Calculated properties

Formula & System & Method & Remark & Core-level N 1s binding-energy shift (relative to N bonded to 2 C and Mo in gaseous Mo(NMe2)4) [eV] \\
\hline
α-cristobalite SiO$_{2}$(101) slab with single (Q3) silanols at a coverage of 4.9 nm⁻² & N atom (in C4H13MoN2; bonded to 2 C and Mo; N-C 1.45 to 1.46 Å, N-Mo 1.89 Å) of the adsorbed product of the step O-Mo(NMe2)3* → O-MoH(NMe2)2* + MeN=CH2 (earlier: Mo(NMe2)4 binds at O-H and loses NMe2 as HNMe2), adsorbed at a surface density of 0.61 × 10¹⁴ per cm² & HSE06 ΔSCF on r2SCAN+rVV10 geometries & not checked against measurements; not fully relaxed in its magnetic state; the product may have lower forms & 1.42 \\